r²SCAN+rVV10 predicts that the reaction Ge-H* + InMe3 → Ge-InMe2* + CH4 (ligand exchange on a hydrogen-ended surface) on Ge(111) with one H atom bonded to every first-layer Ge atom (lateral cell area of 1.25 nm²) has a bond distance of the new In-Ge bond in the product state of 2.63 Å.